Simulation summary

| Crystal | Symmetry | Method | ΔEf [eV per atom] |
|---|---|---|---|
| Al2Ru2LaB | P4/mmm, no. 123 | DFT-r2SCAN | -0.7 |